rutile SnO2 (P42/mnm), Nb on Sn's site next to a vacancy of Sn, charge -2, spin 1/2, about C1 symmetry, nucleus: Sn with 6 O at 1.94 to 2.10 Å, 4.73 Å from the atom with the most spin | HSE (remark: the isotropic part lacks core polarization) | smallest-magnitude ¹¹⁹Sn A-tensor principal component 11.0 MHz | A(¹¹⁹Sn) principal value (middle in magnitude) 14.3 MHz | largest-magnitude principal value of the ¹¹⁹Sn hyperfine tensor 14.4 MHz